Formula & Case & Theory & Remark & Result \\
\hline
bare Si0.5Ge0.5(100) in the p(2×2) buckled-dimer reconstruction & Cl atom (bonded to Si of the surface) of reacted SiCl4 (split into Cl3Si (on Ge) and Cl (on Si)), at a coverage of 0.82/nm² & PBEsol ΔSCF on r²SCAN+rVV10 geometries & its lab check passed, but had no case like this; one random arrangement of the alloy; other products may be lower & Cl 2p3/2 core ionization energy (relative to the vacuum level of the surface with no adsorbate, calibrated using one experimental peak) 203.81 eV \\
bare Ge(100), with buckled dimers (p(2×2)) & Cl atom (bonded to Ge of the surface) of reacted SiH3Cl (split into SiH3 (on Ge) and Cl (on Ge)), coverage 0.78 per nm² & PBEsol ΔSCF on r²SCAN+rVV10 geometries & its lab check passed, but had no case like this; other products may be lower & Cl 2p3/2 core ionization energy (relative to the vacuum level of the surface with no adsorbate, calibrated using one experimental peak) 203.08 eV \\
(101) face of alpha-cristobalite SiO2 carrying 4.9 hydroxyls per square nanometre as single silanols & Cl atom (bonded to W; one of 3 alike) of intact adsorbed WCl5, at a coverage of 0.61/nm² & r²SCAN ΔSCF on r²SCAN+rVV10 geometries & its lab check passed, but had no case like this; less sure, as electrons probably drifted into a level that the hole pulls down & Cl 2p3/2 core ionization energy (relative to the vacuum level of the surface with no adsorbate, calibrated using one experimental peak) 204.64 eV \\
0.25 ML O(fcc)/Ir(111)-(2×2) & Cl atom (bonded to Ir of the surface; one of 3 alike) of reacted SnCl4 (split into ClSn (on Ir) and 3 × Cl (on Ir)), at a coverage of 0.98/nm² & r²SCAN ΔSCF on r²SCAN+rVV10 geometries & its lab check passed, but had no case like this; other products may be lower & Cl 2p3/2 binding energy (referenced to the Fermi level, calibrated to one measured line) 197.29 eV \\
bare Ru(0001) surface & Cl atom (bonded to Si, and to Ru of the surface; one of 2 alike) of intact adsorbed SiMe2Cl2, at a coverage of 0.99/nm² & r²SCAN ΔSCF on r²SCAN+rVV10 geometries & its lab check passed, but had no case like this; at best metastable, as a reacted form is lower & Cl 2p3/2 binding energy (referenced to the Fermi level, calibrated to one measured line) 200.37 eV \\
hydroxylated m-ZrO2(-111) at a bridging OH coverage of 4.5 nm⁻² & Cl atom (bonded to B, and to Zr of the surface; one of 2 alike) of intact adsorbed BCl3, at a coverage of 0.75/nm² & PBEsol ΔSCF on r²SCAN+rVV10 geometries & its lab check passed, but had no case like this; a bond of the surface opens & Cl 2p3/2 core ionization energy (relative to the vacuum level of the surface with no adsorbate, calibrated using one experimental peak) 204.47 eV \\
pristine bixbyite-type In2O3(111) & Cl atom (in Cl3Hf; bonded to Hf) of reacted HfCl4 (split into Cl3Hf (on In and O) and Cl (on In)), at a coverage of 0.56/nm² & PBEsol ΔSCF on r²SCAN+rVV10 geometries & its lab check passed, but had no case like this; other products may be lower & Cl 2p3/2 core ionization energy (relative to the vacuum level of the surface with no adsorbate, calibrated using one experimental peak) 203.71 eV \\
bare, unpassivated (110) NiAl & Cl atom (bonded to W) of intact adsorbed WOCl4, at a coverage of 1.08/nm² & r²SCAN ΔSCF on r²SCAN+rVV10 geometries & its lab check passed, but had no case like this; partly dissociated, with a bond stretched by over 18%; a charge-transfer final state, so the main line may lie higher & Cl 2p3/2 binding energy (referenced to the Fermi level, calibrated to one measured line) 197.78 eV \\
aminated monoclinic HfO2(001) (bridging NH2: 3.8 nm⁻², bridging OH: 3.8 nm⁻²) & Cl atom (bonded to Hf of the surface; accepting an H bond from N) of reacted Cl2 (split into Cl (on Hf) and Cl (on N)), at a coverage of 0.95/nm² & r²SCAN ΔSCF on r²SCAN+rVV10 geometries & its lab check passed, but had no case like this; the surface is metastable, as it has a lower form; other products may be lower & Cl 2p3/2 core ionization energy (relative to the vacuum level of the surface with no adsorbate, calibrated using one experimental peak) 202.16 eV \\